Simulation summary

| Crystal | Space group | System | Method | E − E(Cm order, 64% unlike pairs) [meV atom⁻¹] |
|---|---|---|---|---|
| Cd₃PbSe₂S₂ | P1 | 54% unlike-species pairs, Cm ordering | GGA-PBEsol | 19.24 |